β-phase Si₃N₄(0001) covered by 6.0 OH and 6.0 NH per nm², (cyclopentadienyl)trimethoxohafnium adsorbed, 1.50 nm² cell / transition-state theory on optB88-vdW//r²SCAN+rVV10 (remark: not checked against measurements; the slab has a lower form) / Arrhenius activation energy of molecular desorption (250 °C) 1.27 eV / log10 of the rate constant of molecular desorption in s⁻¹ (150 °C) 6.7 / log10 of the rate constant of molecular desorption in s⁻¹ (250 °C) 9.6 / log10 of the rate constant of molecular desorption in s⁻¹ (350 °C) 11.5 / log10 of the rate constant of molecular desorption in s⁻¹ (450 °C) 12.9
amorphous SiO₂ surface with an OH density of 4.1 nm⁻², AlCl3 adsorbed, 1.45 nm² cell / transition-state theory on r²SCAN+rVV10 (remark: not checked against measurements; one patch of a glass that a learned potential made; the reference surface relaxed to a lower form; the slab has a lower form) / Arrhenius activation energy of molecular desorption (250 °C) 1.80 eV / log10 of the prefactor of molecular desorption in s⁻¹ (250 °C) 17.2 / log10 of the rate constant of molecular desorption in s⁻¹ (150 °C) -4.3 / log10 of the rate constant of molecular desorption in s⁻¹ (250 °C) -0.2 / log10 of the rate constant of molecular desorption in s⁻¹ (350 °C) 2.6 / log10 of the rate constant of molecular desorption in s⁻¹ (450 °C) 4.6